Crystal & Case & Method & Remark & H–C separation at the saddle point for the bond that forms [Å] & Ru–H separation at the saddle point for the bond that forms [Å] & H-H distance at the transition state, for a bond that the reaction breaks [Å] & Lower limit of the transition-state imaginary frequency [cm^-1] \\
\hline
β-Si3N4(0001) with 6.0 OH and 6.0 NH per nm², carrying the product of O-H* + Ru(EtCp)(NC4H4) → O-Ru(EtCp)* + pyrrole & reaction Ru(EtCp)* + H2 → RuH* + EtCpH, 1.50 nm² cell & r²SCAN+rVV10 & the saddle may be that of another motion; the slab has a lower form & 1.14 & 1.63 & 3.03 & 1171 \\